Simulation summary

## Fe2Si2O7 (space group Aea2)
r²SCAN+U results
mean atomic volume: 14.8 A^3/atom